Computed values

β-phase Si3N4(10-10) with 4.5 nm⁻² NH2 and 4.5 nm⁻² NH, with 0.8 nm⁻² NH2 exchanged for F, reaction NH2(surface) + 1/2 F2(g) → F(surface) + 1/2 N2(g) + H2(g), 1.32 nm² cell
functional: rev-vdW-DF2//r2SCAN+rVV10
remark: not checked against measurements
coverage-averaged reaction energy, 0 → this coverage: -2.93 eV

F-modified AlN(0001) surface (3 F per 4 top Al) after exchanging 6.0 N per nm² for 3 F each, reaction N(surface) + 3 HF(g) → 3 F(surface) + NH3(g), 1.00 nm² cell
functional: RPA@PBEsol//r2SCAN+rVV10
remark: not checked against measurements; a rebuilt layer, which a real surface needn't reach; the polar slab has an unscreened field
coverage-averaged reaction energy, 0 → this coverage: -4.09 eV